First-principles data

Calculations on a neutral vacant oxygen site (Va_O) in monoclinic Ni3VW2O12 (P2/c, no. 13) (O-rich limit) with r2SCAN yield a formation energy of 0.8 eV. Calculations on a neutral vacant oxygen site (Va_O) in cubic Ba2ScWO6 (Fm-3m, no. 225) (O-rich limit) with r2SCAN yield a formation energy of 6.6 eV. Calculations on a neutral Te vacancy in AgMgZnAlTe4 (Pc) (Te-rich) with r2SCAN+rVV10 yield a formation energy of 2.9 eV. Calculations on a neutral vacant niobium site (Va_Nb) in orthorhombic Na3Mg2NbO6 (Fddd, no. 70) (Nb-rich limit) with r2SCAN yield a formation energy of 16.9 eV. Calculations on a neutral vacant selenium site (Va_Se) in orthorhombic Sr4SnTeSe (I2_12_12_1, no. 24) (Se-rich limit) with r2SCAN+rVV10 yield a formation energy of 4.9 eV. Calculations on a neutral vacant zinc site (Va_Zn) in orthorhombic NiPd5Zn2 (Pmmm, no. 47) (Zn-rich limit) with r2SCAN yield a formation energy of 2.2 eV. Calculations on a neutral vacant oxygen site (Va_O) in calcium metagermanate perovskite (Pnma, no. 62) (O-rich limit) with HSE06 yield a formation energy of 4.8 eV. Calculations on a neutral S vacancy in KNd2CuS4 (Cmcm) (S-rich) with r2SCAN yield a formation energy of 4.0 eV. With r2SCAN, we obtain for a neutral Al vacancy in Ti6AlC4 (Cmcm) (Al-rich) a formation energy of 2.1 eV. With r2SCAN, we obtain for a neutral Nb vacancy in A15 Nb3Ge (Pm-3n) (Nb-rich) a formation energy of 1.8 eV. With r2SCAN, we obtain for a neutral vacant iron site (Va_Fe) in triclinic Fe2RuAl2Si3 (P-1, no. 2) (Fe-rich limit) a formation energy of 1.8 eV. Calculations on a neutral vacant strontium site (Va_Sr) in orthorhombic NaSr2Ir6Be2B4 (Fddd, no. 70) (Sr-rich limit) with r2SCAN yield a formation energy of 4.4 eV. With r2SCAN, we obtain for a neutral O vacancy in Ca3WO6 (R-3) (O-rich) a formation energy of 6.4 eV. Calculations on a neutral vacant zinc site (Va_Zn) in tetragonal ZnSi7P2 (I-4m2, no. 119) (Zn-rich limit) with r2SCAN yield a formation energy of 2.7 eV. With r2SCAN, we obtain for a neutral vacant nitrogen site (Va_N) in rhombohedral CaMgHf2N4 (R-3m, no. 166) (N-rich limit) a formation energy of 3.7 eV. Calculations on a neutral O vacancy in LuY2CuO6 (Cmme) (O-rich) with r2SCAN yield a formation energy of 1.5 eV. With r2SCAN+U, we obtain for a neutral vacant oxygen site (Va_O) in tetragonal Ag8Ru8O27 (P-4m2, no. 115) (O-rich limit) a formation energy of 0.6 eV. With r2SCAN, we obtain for a neutral vacant nitrogen site (Va_N) in monoclinic CaB3N (P2_1/c, no. 14) (N-rich limit) a formation energy of 4.1 eV. Calculations on a neutral Ga vacancy in Hf6RhGa2 (P-62m) (Ga-rich) with r2SCAN yield a formation energy of 3.6 eV. With r2SCAN, we obtain for a neutral vacant oxygen site (Va_O) in tetragonal SrLa3Al4O12 (P4/mmm, no. 123) (O-rich limit) a formation energy of 0.2 eV. With r2SCAN+U, we obtain for a neutral vacant vanadium site (Va_V) in triclinic MgAl8V3O16 (P1, no. 1) (V-rich limit) a formation energy of 0.6 eV. With r2SCAN, we obtain for a neutral vacant selenium site (Va_Se) in rhombohedral LiSrCaAlSbSe2 (R-3m, no. 166) (Se-rich limit) a formation energy of 5.2 eV. Calculations on a neutral vacant nickel site (Va_Ni) in triclinic Ni11Mn2O13 (P-1, no. 2) (Ni-rich limit) with r2SCAN+U yield a formation energy of 1.7 eV. Calculations on a neutral vacant cadmium site (Va_Cd) in orthorhombic HgCd2BeO4 (Pmn2_1, no. 31) (Cd-rich limit) with r2SCAN yield a formation energy of 4.5 eV.